When tetragonal Pd4Te [P-421c] is calculated with rev-vdW-DF2, the density of states within about 0.4 eV of the Fermi energy is 0.482 states/eV per atom.
When Zr2N2S [P-3m1] is calculated with hybrid DFT (HSE06), the formation energy per atom is -1.90 eV/atom.
When Zn at the Mo position (ZnMo) in wolframite-type MoMgO4 (on 1 of 4 sublattice sites) is calculated with DFT-PBEsol, the total magnetization of the cell is 4 Bohr magnetons and the largest local magnetic moment (spin contribution) is 0.780 Bohr magnetons.
We ran DFT-PBEsol on Cr3Rh5 [Amm2] (remark: doubtful) and found that its net spin moment is 0.01 μB/atom.
We ran DFT (r2SCAN) on Ir substituting for Zn in stannite Cu2ZnSiTe4 [I-42m] (1 in 4) (remark: doubtful) and found that its substitution energy is 2.15 eV.
When monoclinic HgZn2Au2Y2 [C2/m] is calculated with DFT-PBEsol, the volume is 19.9 Å^3/atom.
We ran SevenNet-l3i5 (machine-learned potential) on orthorhombic La6Ba2Te5S3 [Imm2] and found that its highest Gamma-point phonon wavenumber of the calculated cell is 225.6 cm^-1 and its mixing energy relative to BaLa3Te4 and BaLa3S4 in the Cmmm structure is 77.92 meV/atom.
When Ba at the Sr position (BaSr) in orthorhombic PdMg2Sr [Cmcm] (on 1 of 8 sublattice sites) is calculated with rev-vdW-DF2 (remark: doubtful: it includes the strain energy of another functional's geometry), the substitution energy is 0.16 eV.